Simulation summary

Within rev-vdW-DF2, Ti(CH2)(CH3) adsorbed on the Al-terminated Al3Ti(110) surface is found to have a total net Bader charge summed over the adsorbate atoms of -1.21 e, a change in work function due to adsorption of one adsorbate per 1.4 nm² of -0.40 eV and a maximum harmonic vibrational wavenumber of the adsorbate of 3000 cm^-1.

Hf(N(CH3)2)2(NH) adsorbed on Hf/N-terminated HfN(100) was studied in rev-vdW-DF2 (remark: the program warned about an electronic state), where its total net Bader charge summed over the adsorbate atoms equals -0.69 e, its change in work function due to adsorption of one adsorbate per 1.03 nm² equals -0.19 eV and its maximum harmonic vibrational wavenumber of the adsorbate equals 3405 cm^-1.

Within rev-vdW-DF2, Si(CH3)2(N(C(CH3)(NCH3))(CH3)) adsorbed on the (111) surface of copper is found to have a total net Bader charge summed over the adsorbate atoms of -0.02 e, a change in work function due to adsorption of one adsorbate per 0.9 nm² of -1.51 eV and a maximum harmonic vibrational wavenumber of the adsorbate of 3079 cm^-1.

Within r2SCAN+rVV10, ethanoic acid adsorbed on an uncovered molybdenum (110) surface (intact molecule, surface coverage 0.89 nm^-2) is found to have a q_ads (Bader, net) of -1.01 e and a work function shift upon adsorption of -0.65 eV.

Within rev-vdW-DF2, C2H5 on Ru(10-15) is found to have a total net Bader charge summed over the adsorbate atoms of -0.19 e, a change in work function due to adsorption of one adsorbate per 1.35 nm² of -0.44 eV and a maximum harmonic vibrational wavenumber of the adsorbate of 3045 cm^-1.

Sn(NMe2)4 adsorbed on bare cubic TaN(100), distorted (intact molecule, surface coverage 0.65 nm^-2) was studied in r2SCAN+rVV10 (remark: the thin slab distorts; the surface is metastable, as it has a lower form; at best metastable, as a reacted form is lower in r2SCAN+rVV10), where its q_ads (Bader, net) equals -0.20 e and its work function shift upon adsorption equals -0.56 eV.

Cl2 on an a-HfO2 surface with an OH density of 6.7 nm⁻² (intact molecule, surface coverage 0.84 nm^-2) was studied in r2SCAN+rVV10 (remark: one small patch, and a learned potential made the glass), where its q_ads (Bader, net) equals -0.20 e and its change in vacuum level on adsorption equals 0.45 eV.

Ti(CH3)Cl on the mixed nitrogen/titanium-terminated TiN (100) surface was studied in rev-vdW-DF2, where its total net Bader charge summed over the adsorbate atoms equals -0.11 e, its change in work function due to adsorption of one adsorbate per 1.07 nm² equals 0.37 eV and its maximum harmonic vibrational wavenumber of the adsorbate equals 3046 cm^-1.

Within rev-vdW-DF2, HBr adsorbed on the Br-precovered Si-terminated C54-TiSi2(111) surface (8.8 Br/nm²) (lateral cell area: 1.36 nm²) (remark: the surface itself rearranges; an adsorbed state may be short-lived; the layer has a lower arrangement that the search missed; the search may have missed a lower arrangement of the layer; may include a further rebuilding of the surface; the layer is metastable) is found to have a total net Bader charge summed over the adsorbate atoms of -0.03 e, an adsorbate-induced work function change of 0.18 eV and a maximum harmonic vibrational wavenumber of the adsorbate of 2312 cm^-1.

PH3/Si(111):Cl, with each top-layer Si bonded to a single Cl (intact molecule, surface coverage 0.87 nm^-2) was studied in r2SCAN+rVV10, where its q_ads (Bader, net) equals 0.01 e and its change in vacuum level on adsorption equals -0.03 eV.

Within rev-vdW-DF2, SiHI on the Ni/Si-terminated NiSi(010) surface (b < a < c setting) is found to have a total net Bader charge summed over the adsorbate atoms of -0.13 e, a change in work function due to adsorption of one adsorbate per 1.16 nm² of -0.21 eV and a maximum harmonic vibrational wavenumber of the adsorbate of 2078 cm^-1.

Within r2SCAN+rVV10, HfCp(NMe2)3 adsorbed on α-cristobalite SiO2(101) with 4.9 Si-CH3 per nm² (coverage 0.61 per nm², intact) is found to have a q_ads (Bader, net) of 0.02 e and a change in vacuum level on adsorption of -0.01 eV.

acac adsorbed on Al/Co-terminated CoAl(110) (acac: acetylacetonate) was studied in rev-vdW-DF2, where its total net Bader charge summed over the adsorbate atoms equals -1.84 e, its change in work function due to adsorption of one adsorbate per 0.91 nm² equals -0.86 eV and its maximum harmonic vibrational wavenumber of the adsorbate equals 3031 cm^-1.

CH3CCH2 adsorbed on W(110) was studied in rev-vdW-DF2, where its total net Bader charge summed over the adsorbate atoms equals -1.03 e, its change in work function due to adsorption of one adsorbate per 1.14 nm² equals -0.55 eV and its maximum harmonic vibrational wavenumber of the adsorbate equals 2991 cm^-1.

Within rev-vdW-DF2, C2 adsorbed on Ni(111) is found to have a total net Bader charge summed over the adsorbate atoms of -0.87 e, a change in work function due to adsorption of one adsorbate per 0.85 nm² of 0.22 eV and a maximum harmonic vibrational wavenumber of the adsorbate of 1398 cm^-1.

Within r2SCAN+rVV10, BuSH adsorbed on amorphous Si2N2O with 1.7 NH2, 3.4 OH and 3.4 NH per nm² (intact molecule, surface coverage 0.85 nm^-2) (remark: one small patch, and a learned potential made the glass; the surface is metastable, as it has a lower form) is found to have a q_ads (Bader, net) of 0.00 e and a change in vacuum level on adsorption of -0.16 eV.

ZnEt2 adsorbed on fluorinated rutile SnO2(110), with 4.7 terminal F and 4.7 bridging F per nm² (coverage 0.78 per nm², intact) was studied in r2SCAN+rVV10 (remark: the gap nearly closes, so it's sensitive to the cell and method; at best metastable, as a reacted form is lower in r2SCAN+rVV10), where its q_ads (Bader, net) equals 0.89 e, its change in vacuum level on adsorption equals -2.20 eV and its absolute value of the Hirshfeld magnetic moment on the adsorbate equals 1.02 μB.

Within r2SCAN+rVV10, NH2 on the hydroxylated (111) surface of cubic bixbyite In2O3, 3.4 bridging OH nm⁻² (intact molecule, surface coverage 0.56 nm^-2) (remark: a self-trapped state could be lower; the gap nearly closes, so it's sensitive to the cell and method; a bond of the surface opens) is found to have a q_ads (Bader, net) of 0.22 e, a change in vacuum level on adsorption of -0.45 eV and an absolute value of the Hirshfeld magnetic moment on the adsorbate of 0.01 μB.

Within rev-vdW-DF2, CCC adsorbed on Al-terminated RuAl(100) is found to have a total net Bader charge summed over the adsorbate atoms of -2.69 e, a change in work function due to adsorption of one adsorbate per 1.07 nm² of 0.92 eV and a maximum harmonic vibrational wavenumber of the adsorbate of 1679 cm^-1.

HF adsorbed on hydroxylated monoclinic ZrO2(-111), with 2.3 terminal OH, 2.3 bridging OH and 2.3 H2O per nm² (coverage 0.75 per nm², intact) was studied in r2SCAN+rVV10 (remark: at best metastable, as a reacted form is lower in r2SCAN+rVV10), where its q_ads (Bader, net) equals -0.06 e and its change in vacuum level on adsorption equals 0.36 eV.

Within rev-vdW-DF2, CH3CC on the mixed aluminum/iridium-terminated IrAl (110) surface is found to have a total net Bader charge summed over the adsorbate atoms of -1.05 e, a change in work function due to adsorption of one adsorbate per 1.02 nm² of -0.50 eV and a maximum harmonic vibrational wavenumber of the adsorbate of 3018 cm^-1.

Within r2SCAN+rVV10, tricarbonyl(1,3-cyclohexadiene)ruthenium adsorbed on 4H-SiC(0001), with one OH on each top Si atom (intact molecule, surface coverage 1.02 nm^-2) (remark: an idealized termination) is found to have a q_ads (Bader, net) of 0.01 e and a change in vacuum level on adsorption of 0.07 eV.

CF3C(O)O adsorbed on Rh(211) was studied in rev-vdW-DF2, where its total net Bader charge summed over the adsorbate atoms equals -0.59 e, its change in work function due to adsorption of one adsorbate per 1.07 nm² equals 0.53 eV and its maximum harmonic vibrational wavenumber of the adsorbate equals 1535 cm^-1.

Within rev-vdW-DF2, MoHCp2 adsorbed on Si-terminated Mo3Si(110) is found to have a total net Bader charge summed over the adsorbate atoms of 0.20 e, a change in work function due to adsorption of one adsorbate per 2.03 nm² of -1.13 eV and a maximum harmonic vibrational wavenumber of the adsorbate of 3161 cm^-1.

Within r2SCAN+rVV10, CO on pristine rutile-type TiO2(110) (intact molecule, surface coverage 0.87 nm^-2) is found to have a q_ads (Bader, net) of 0.03 e and a change in vacuum level on adsorption of -0.27 eV.

Within r2SCAN+rVV10, H2S adsorbed on bare Al(111) (coverage 0.91 per nm², intact) (remark: some Bader basins are ill defined) is found to have a q_ads (Bader, net) of -0.04 e.

Within r2SCAN+rVV10, MeCHO adsorbed on bare Cu2O(111) (intact molecule, surface coverage 0.81 nm^-2) (remark: distant slab atoms move, so it may depend on the cell's size; the surface is metastable, as it has a lower form) is found to have a q_ads (Bader, net) of 0.04 e and a change in vacuum level on adsorption of -1.19 eV.

CH3NCH on the mixed aluminum/nickel-terminated NiAl (110) surface was studied in rev-vdW-DF2, where its total net Bader charge summed over the adsorbate atoms equals -1.09 e, its change in work function due to adsorption of one adsorbate per 0.94 nm² equals -0.69 eV and its maximum harmonic vibrational wavenumber of the adsorbate equals 3008 cm^-1.

EtSH adsorbed on a free monolayer of h-BN (intact molecule, surface coverage 0.74 nm^-2) was studied in r2SCAN+rVV10, where its q_ads (Bader, net) equals -0.01 e and its change in vacuum level on adsorption equals 0.18 eV.

PF/PtSi(011), Si-terminated, axes b < a < c was studied in rev-vdW-DF2, where its total net Bader charge summed over the adsorbate atoms equals -0.36 e, its change in work function due to adsorption of one adsorbate per 1.58 nm² equals 0.01 eV and its maximum harmonic vibrational wavenumber of the adsorbate equals 696 cm^-1.

AlH(CH3)2Br* on γ-TiAl(110) with Al termination was studied in rev-vdW-DF2 (remark: a bond is so stretched that an adsorbate may be little more than its pieces; some starts fell apart, so it may be short-lived), where its total net Bader charge summed over the adsorbate atoms equals -1.76 e, its change in work function due to adsorption of one adsorbate per 1.37 nm² equals 0.01 eV and its maximum harmonic vibrational wavenumber of the adsorbate equals 3018 cm^-1.

Within rev-vdW-DF2, CHOH adsorbed on Si-terminated MnP-type RhSi(011) (axes b < a < c) is found to have a total net Bader charge summed over the adsorbate atoms of -0.61 e, a change in work function due to adsorption of one adsorbate per 1.58 nm² of 0.03 eV and a maximum harmonic vibrational wavenumber of the adsorbate of 3356 cm^-1.